DFT results

## C₄H₈N₁₀O₈ (space group P1̄, triclinic), biaxially strained by +1.5% in the (001) plane
HSE06+D3(BJ) results
remark: doubtful
electron effective mass: 4.75 electron masses

## Ag₂HfBr₅I (space group I4mm, tetragonal)
rev-vdW-DF2 results
electron effective mass: 0.35 electron masses

## BaAg₂SiS₃Se (space group P1, triclinic)
SG4 results
electron effective mass: 0.24 electron masses

## AgAlO2 (space group P63/mmc), +4.5% shear strain between [0001] and [11-20]
GLLB-SC results
electron effective mass: 0.53 electron masses

## ZrSn2Se3S3 (space group R3)
rev-vdW-DF2 results
remark: doubtful: the gap is so narrow that the bands may be inverted
electron effective mass: 0.56 electron masses

## C6H8O4 (space group P1), at 4 GPa
rVV10 results
remark: doubtful
electron effective mass: 2.41 electron masses

## wolframite-type MgWO4 (space group P2/c), -1% uniaxial strain along [010]
r2SCAN meta-GGA results
electron effective mass: 2.53 electron masses

## Pb₄MgS₂Se₃ (space group R3̄m, rhombohedral)
r2SCAN meta-GGA results
electron effective mass: 0.26 electron masses